crystal & system & method & remark & free energy of reaction ΔG$_r$ (T = 25 °C) [kJ mol⁻¹] \\
\hline
H$_2$O + GeHF(GeH$_3$)$_2$ → H$_2$ + GeF(OH)(GeH$_3$)$_2$ (in water) & un-ionized molecules at 1 M in pure water, without explicit solvation & PBE0-D3(BJ)/SMD//B3LYP-D4 & checked against only a few measurements & -12.3 \\
the aqueous reaction H2O + GaCl2(AsH2)(H2O) → AsH3 + GaCl2(OH)(H2O) & undissociated molecules at 1 mol/L in pure water, no explicit solvent & DLPNO-CCSD(T)/CBS//B3LYP-D4 plus ωB97M-V/SMD solvation & checked against only a few measurements & 4.1 \\